Formula, Space group, Method, Result
LaPt2GaAl, P4/nmm, DFT-r2SCAN, colour CIELAB (b*) 5
Nb7Ru6B8, P6/m, DFT-r2SCAN, colour CIELAB (C*) 3
Fe13Si3, #221, DFT-r2SCAN, colour CIELAB (b*) 3; colour CIELAB (C*) 3
Ni8N, Fm-3m, DFT-r2SCAN, colour CIELAB (a*) 2